Computed values

r²SCAN+rVV10 predicts that ScAsS (P4/nmm) has a formation energy of the most stable exchange antisite pair of 3.84 eV.
r2SCAN predicts that the (102) facet of HfTiRu$_{2}$ (P4/mmm) has a work function Φ of 4.42 eV.
HSE06 gives BiIn(BO$_{3}$)$_{2}$ (C2) a net magnetic moment μ of 0.00 μB per atom.
r²SCAN+rVV10 predicts that La$_{3}$ZrSb$_{5}$ (P6$_{3}$/mcm) has a bulk modulus B of 66 GPa.
r²SCAN+rVV10 predicts that Bi2ZnO4 (C2/m) has a net magnetic moment μ of 0.00 μB per atom.
HSE06 predicts that TiVI6 (R3) has a computed electronic band gap of 1.28 eV.
r²SCAN+rVV10 gives the (001) facet of Li$_{2}$Pb$_{5}$Cl$_{12}$ (C2/m) (remark: about 0.3 eV more on a face of like energy) a semi-local DFT electron affinity (EA) of 3.18 eV and an ionization potential (semilocal DFT) of 6.48 eV.
r2SCAN predicts that chalcopyrite BeGeP$_{2}$ (without spin polarization) has a computed electronic band gap of 1.14 eV.
r2SCAN gives ScHf$_{3}$N$_{2}$ (P$\bar{3}$m1) a bulk modulus B of 158 GPa.
r2SCAN predicts that B2 MnNi (Pm$\bar{3}$m) has an E$_{f}$ of -0.29 eV atom⁻¹.
r2SCAN gives Ag$_{2}$CdGeS$_{4}$ (I$\bar{4}$) a net magnetic moment μ of 0.00 μB per atom.
r2SCAN gives K$_{2}$HgO$_{2}$ (I4/mmm) a volumetric mass density of 4.86 g/cm3, a decomposition energy ΔE$_{d}$ (compound minus competing phases) of -224 meV per atom and an energy of cohesion of 2.77 eV atom⁻¹.